Simulation summary

| formula | symmetry | theory | computed bandgap energy [eV] |
|---|---|---|---|
| Sr2Pb2Al2O7 | P-3m1 | hybrid DFT (HSE06) | 3.75 |
| K2NiP2 | Cmcm | DD-r2SCANH | 1.69 |